When the second transition state for Cd–Se bond cleavage in Cd(OH)(H2O)2-SeH (CdSe cluster model) by HF in aqueous solution (3 further explicit waters, etchant at 1 mol/L, a path on which the metal first binds the new group; at this point: Cd-O forms and Cd-Se breaks) is calculated with B3LYP-D4/C-PCM, the cadmium–selenium separation along the bond to the leaving group is 3.389 angstrom, the magnitude of the unstable-mode frequency is 60 cm-1, the r(Cd–O, forming) is 2.423 angstrom and the ∠(incoming group···central atom–leaving group) is 66 degrees.